Calculated properties

Calculations on the C3≡Si• center with its central Si replaced by N near the polar-face 4H-SiC/SiO2 interface (0.8 Å into the 4H-SiC from interface 1, the Si face, (0001), of 4H-SiC against SiO2) with HISS (remark: one site in one model; one charge is only metastable; the same calculation in HSE06 missed its lab check) yield a position of the +2/+1 charge transition level relative to the valence-band maximum of 4H-SiC of -0.32 eV and a position of the -1/-2 charge transition level relative to the valence-band maximum of 4H-SiC of 3.74 eV.